First-principles data

Calculations on a surface Cu atom (bonded to 9 Cu, and to Cl of the adsorbate; 0.1 Å above the adsorbate-free surface's top heavy atom; one of 6 alike) beside reacted InCl3 (split into ClIn (on Cu) and 2 × Cl (on Cu)) on bare Cu(111) (coverage 1.14 per nm²) with PBEsol ΔSCF on r²SCAN+rVV10 geometries (remark: its lab check passed, but had no case like this; other products may be lower) yield a Cu 2p3/2 core-level binding energy relative to E$_{F}$ (calibrated against one experimental peak) of 932.57 eV and a Cu 2p3/2 binding energy shift relative to the substrate peak of -0.24 eV.